Formula  Symmetry  Method  G [GPa]  Young's modulus [GPa]
Cu3In  P6_3/mmc, hexagonal  DFT (LDA)  41  113
YNb2N4  Cmcm  DFT-r2SCAN  154  385